DFT results

According to HSE06 on r2SCAN geometries, an O atom (bonded to 1 In and 2 Ga; 3.25 Å from the defect) at an O vacancy holding one H (charge -1; as H on metal; the missing O was bonded to 2 In and 1 Zn; nearest metals In at 1.9 Å, Zn at 2.2 Å, In at 2.2 Å, Ga at 3.3 Å and Ga at 3.6 Å) in amorphous InGaZnO4 (remark: such values missed their lab check; a learned potential made the glass; it may ionize in a larger cell; metals trap two of the electrons, and in HSE06 such forms are almost never as stable as charge +1; includes a lasting rearrangement of the glass) has a ¹⁷O quadrupole coupling C_Q (eQV_zz/h) of 5.23 MHz.

At the r2SCAN+rVV10 level, In on B's site beside an adatom of H in free-standing monolayer h-BN shows a q at E_F = E_VBM + E_g/2 of -1 e.

According to r²SCAN, a pair made of a substitutional Sn dopant and interstitial H in diamond cubic Si (Fd-3m) (total magnetization (μB): 1 for q = 0, 0 for q = -1) (remark: one charge is never the lowest (negative U); this method missed its lab check) has a trap level E_t − E_v (0/-) of 0.38 eV and a trap depth E_c − E_t (0/-) of 0.40 eV.

At the ωB97M-V//ωB97X-D3(BJ) level, the gas-phase reaction SiCl3(CH2CH2CH3) + Si(OH)(NH2)3 → Si(NH2)3(OSiCl2(CH2CH2CH3)) + HCl (second reactant: a molecular model of a silanol on nitride; surface modeled: silicon nitride) shows an Eckart κ(T) for the highest transition state at T = 100 °C of 1, an Eckart κ(T) for the highest transition state at T = 200 °C of 1, an Eckart κ(T) for the highest transition state at T = 300 °C of 1 and an Eckart κ(T) for the highest transition state at T = 400 °C of 1.

According to HSE06 (partly with r2SCAN force constants) + T-matrix and Boltzmann transport, a substitutional F dopant in cubic diamond (C) (charge state +2, 1 unpaired electron, free-carrier scattering neglected, defect concentration 1 × 10²⁰ cm⁻³) (remark: the same calculation in r2SCAN missed its lab check on dopants that give free carriers; leaves out scattering by the defect's spin or reorientation; from a small supercell, whose images affect the defect strongly) has an average phonon-defect scattering rate at 4 THz of 0.88 ns⁻¹, an average phonon-defect scattering rate at 6 THz of 7.9 ns⁻¹, an average phonon-defect scattering rate at 8 THz of 270 ns⁻¹, an average phonon-defect scattering rate at 12 THz of 130 ns⁻¹, an average phonon-defect scattering rate at 16 THz of 130 ns⁻¹ and an average phonon-defect scattering rate at 24 THz of 120 ns⁻¹.

At the r2SCAN+rVV10 level, t-phase ZrO2 (space group P42/nmc) with 3.12 cation% Ga and 3.12 cation% Ta (fully relaxed, single Zr30GaTaO64 SQS) (remark: not checked against measurements) shows a bulk modulus K (VRH) of 189 GPa and a shear modulus G (VRH) of 67 GPa.

At the r²SCAN level, an In atom (bonded to 5 O; 3.97 Å from the defect) at an O vacancy (charge +2; the missing O was bonded to 2 In and 2 Zn; nearest metals Zn at 2.2 Å, In at 2.4 Å, In at 2.5 Å, Zn at 2.7 Å and Ga at 3.4 Å) in amorphous phase of In-Ga-Zn-O with 3:1:1 cation stoichiometry (remark: such values missed their lab check, which had only other elements; a learned potential made the glass; the sign means little, as η is near 1) shows a C_Q(¹¹⁵In) of -149 MHz and a quadrupolar asymmetry parameter η_Q of 0.93.

According to PBEsol on HSE06 geometries, a vacancy of Y in cubic Y2O3 (Ia-3) (charge -2, spin 1/2, on the Y site with 6 O at a mean 2.28 Å, about C1 symmetry, nucleus: Y with 6 O at 2.23 to 2.32 Å, 2.3 Å from the atom with the most spin) (remark: this charge is never the stable one; the isotropic part lacks core polarization) has a ⁸⁹Y Fermi contact coupling a_iso of 5.43 MHz and an A_dip(⁸⁹Y) (A∥ = A_iso + 2A_dip) of -0.42 MHz.